DFT results

1. monoclinic Sr3Al2P4 [C2/c]: DFT-PBE calculated density 3.24 g cm⁻³, energy above the convex hull of competing phases -44 meV per atom, cohesive energy of the solid 3.87 eV per atom
2. trigonal MgSnTeO6 [P312]: DFT-r2SCAN volume per atom 11.8 Å^3/atom